Computed values

crystal & space group & functional & result & experiment \\
\hline
RbAuBr₆ & P-1 & r2SCAN+rVV10 shifted to the HSE06 gap & refractive index at long wavelengths 2.24; electronic permittivity 5.00; refractive index at 589 nm 2.53; birefringence at long wavelengths 0.288; birefringence at 589 nm 0.364; onset of direct absorption at 1 per μm 2.38 eV & - \\
InGa7As8 & F-43m & r2SCAN shifted to the HSE06 gap & refractive index at long wavelengths 3.31; electronic permittivity 10.9; refractive index at 589 nm 3.79; onset of direct absorption at 1 per μm 1.11 eV; calculated onset above band gap 0.05 eV; onset of direct absorption at 10 per μm 2.49 eV & - \\
KTl₂Np₃O₁₂ & R-3m & r2SCAN shifted to the HSE06 gap + spin-orbit coupling & refractive index at long wavelengths 2.22; electronic permittivity 4.95; refractive index at 589 nm 2.43; birefringence at long wavelengths 0.093; birefringence at 589 nm 0.267; onset of direct absorption at 1 per μm 2.24 eV & - \\
SrSnSiS₄ & P2₁/m & r2SCAN shifted to the HSE06 gap & refractive index at long wavelengths 2.46; electronic permittivity 6.04; refractive index at 589 nm 2.62; birefringence at long wavelengths 0.099; birefringence at 589 nm 0.120; Abbe number 12 & - \\
As₂Se₃ & P2₁/m & r2SCAN+rVV10 shifted to the HSE06 gap & refractive index at long wavelengths 4.57; electronic permittivity 20.9; refractive index at 589 nm 5.47; birefringence at long wavelengths 0.592; birefringence at 589 nm 0.483; onset of direct absorption at 1 per μm 1.18 eV & As2Se3 (amorphous): refractive index = 2.796 (at 4000 nm); As2Se3 (phase not stated): electronic permittivity = 10.5 (along a, 300 K) \\
MgGa₂Te₂Se₂ & C2 & r2SCAN+rVV10 shifted to the HSE06 gap & refractive index at long wavelengths 2.64; electronic permittivity 6.97; refractive index at 589 nm 2.92; birefringence at long wavelengths 0.049; birefringence at 589 nm 0.097; onset of direct absorption at 1 per μm 2.61 eV & - \\
RbKSeO3 & P-3m1 & r2SCAN shifted to the HSE06 gap & refractive index at long wavelengths 1.65; electronic permittivity 2.72; refractive index at 589 nm 1.67; birefringence at long wavelengths 0.092; birefringence at 589 nm 0.100; Abbe number 42 & - \\
Tm4Si2O7S3 & I41/amd & r2SCAN shifted to the HSE06 gap & refractive index at long wavelengths 2.16; electronic permittivity 4.65; refractive index at 589 nm 2.22; birefringence at long wavelengths 0.008; birefringence at 589 nm 0.011; Abbe number 24 & - \\